Calculated properties

- AgCuAl2O4 [P-6m2], neutral Cu vacancy, Cu-rich: DFT (r2SCAN) E_f 1.0 eV
- S3SeW2 [Pm], neutral sulfur monovacancy, 1b lattice site, (x, y, z) = (0.33, 0.5, 0.24), S-rich chemical potential limit: r2SCAN+rVV10 E_f 3.2 eV
- BaF6Hf [Cmme], neutral hafnium monovacancy, in the hafnium-rich limit: DFT (r2SCAN) E_f 22.8 eV
- P3Pd [Im-3], neutral phosphorus monovacancy, in the phosphorus-rich limit: DFT (r2SCAN) E_f 1.4 eV
- LaZnSbO [P4/nmm], neutral La vacancy, La-rich: DFT (r2SCAN) E_f 6.1 eV
- yavapaiite-type BaGe(PO4)2 [C2/m], neutral O vacancy, site 4i at 0.23 0 0.55, O-rich: DFT (r2SCAN) E_f 4.5 eV
- K6NbAs3O [P213], neutral K vacancy, site 4a at 0.06 0.06 0.06, K-rich: r2SCAN+rVV10 E_f 1.4 eV
- wurtz-stannite Cu2MnSe4Si, neutral copper monovacancy, in the copper-rich limit: DFT (r2SCAN) E_f 0.2 eV